reduced-density amorphous InGaZnO4 (ρ = 5.24 g cm⁻³), O atom (bonded to 1 In and 2 Ga at 1.85 to 2.08 Å), sample 3, generated by quenching, no defect introduced by r²SCAN (remark: such values missed their lab check; a learned potential made the glass) → ¹⁷O quadrupolar coupling constant C_Q 6.12 MHz, EFG asymmetry parameter η 0.26